Formula; Space group; System; Method; Remark; Result
AlPt₂Mn; #65; (010) biaxial strain, ε = +3%; PBEsol+DMFT; not the ground state; "long-time d-shell moment in the paramagnet (maximum over sites) 3.794 μB; largest instantaneous d-shell moment m_inst 3.906 μB"
ordered GaTe₀.₂₅S₀.₇₅; #6; -; LC-ωPBE; -; theoretical minimum direct band gap 6.698 eV
Zn₄O₃S; #121; uniaxially strained by +1.6% along [110], zero transverse strain; optB88-vdW; -; electron effective mass m* 0.14 mₑ
WRh2Al; P4/mmm; +2% biaxial strain in the (100) plane; SCAN; -; average volume per atom 14.0 Å³/atom
pyrite-type NiF₂; -; uudd state; PBEsol; -; magnetic moment 0.00 μ_B/atom
Ag₅FCl₄; #139; -; HSE06@PBE; -; theoretical minimum direct band gap 2.636 eV
Ni2TeSe6; P-31m; -; AM05; -; average volume per atom 19.7 Å³/atom
TlPd₂La₂; #127; -; MACE-MPA-0 (machine-learned potential); -; average volume per atom 25.5 Å³/atom
YLi₂NaP₂; #164; -; HSE06; -; E_form -1.04 eV/atom
Sn₄GeSiC₂; #6; -; r2SCAN; -; "shortest Sn–X distance (X in the first shell) 2.248 Å; maximum first-shell bond length around tin 2.872 Å"
CoCaSb₂; #129; -; MACE-MPA-0 (machine-learned potential); -; E_form -0.44 eV/atom
BiNiAu₆; #123; -; r2SCAN; -; E_form 0.12 eV/atom
InF; Fm-3m; -; LDA; -; hole eff. mass (directional harmonic avg.) 0.113 mₑ
Zr₂RuN; #71; constrained to the TiZr₂N lattice; LDA; -; theoretical band gap 0.00 eV
POI₃; #31; -; PET-MAD-S 1.6+D3(BJ) (machine-learned potential); -; average volume per atom 36.8 Å³/atom
BiZnMgSbN₄; #7; +2% biaxial strain parallel to (001), zero out-of-plane strain; DSH; -; "theoretical minimum direct band gap 2.358 eV; optical transition energy (median) 5.399 eV"
Ag₂CaSi₂; #139; -; PBEsol; -; average volume per atom 18.5 Å³/atom
Al5P2As3; Imm2; -; MACE-MPA-0 (machine-learned potential); -; average volume per atom 22.2 Å³/atom
ZnCu₂CdO₄; #47; -; LDA; doubtful: it includes the strain energy of another functional's geometry; E_form -0.89 eV/atom
Bi₈O₈Te₃S; #123; shear strain of +1.5% between the [110] and [001] directions; r2SCAN; -; "mean nearest-neighbor separation 2.526 Å; shortest O–X distance (X in the first shell) 2.308 Å; maximum first-shell bond length around oxygen 2.363 Å"
C9H11NO3; P1; -; HSEsol; doubtful; hole eff. mass (directional harmonic avg.) 6.486 mₑ
AuIn₄Sb₅; #166; -; PET-MAD-S 1.6 (machine-learned potential); -; "elastic stiffness constant C44 11.20 GPa; VRH Poisson's ratio 0.400; longitudinal sound speed in the polycrystalline material 2.849 km s⁻¹; shear sound speed (polycrystalline) 1.164 km s⁻¹; Debye temperature derived from elastic moduli 130.3 K"
Ti₃Sc₂N₄; #164; -; MACE-MPA-0 (machine-learned potential); -; average volume per atom 11.4 Å³/atom
Mg2SiGeO6; C2/m; -; MACE-MPA-0 (machine-learned potential); -; "shear modulus (VRH average) 78.31 GPa; E_Hill 205.7 GPa; VRH Poisson's ratio 0.313; longitudinal sound speed in the polycrystalline material 7.940 km s⁻¹; shear sound speed (polycrystalline) 4.142 km s⁻¹; Debye temperature derived from elastic moduli 665.2 K"
C₁₆H₄F₆P₂Se₂; #2; pressurized to 1.5 GPa; PET-OMAD-S+D3(BJ) (machine-learned potential); doubtful: it relaxed to a cell whose proportions differ from the given one's by over 8%; average volume per atom 11.2 Å³/atom
Pb₂Mg₂SSe₃; #156; -; M05-2X; -; theoretical band gap 4.00 eV
In₂Au₂Sr; #129; -; WC; -; electronic density of states near the Fermi level (within about 0.2 eV) 0.467 states/eV per atom
InPt₆Co; #123; (001) biaxial strain, ε = +1%; LDA; not the ground state; average volume per atom 14.7 Å³/atom
SnAl₅Pd₃Ru₃; #35; constrained to the Ru₃Pd₃Al₅Ga lattice; MS-PBEl; -; electronic density of states near the Fermi level (within about 0.4 eV) 0.217 states/eV per atom
Ni5In2Bi; I4/mmm; -; RPA@r2SCAN; -; E_form 0.07 eV/atom
Zr₆NbSc; #187; -; r2SCAN; -; average volume per atom 22.8 Å³/atom
CsRb2MnO4; I-42m; at 0.5 GPa; HSE06; -; max. atomic spin moment m_s 1.655 μB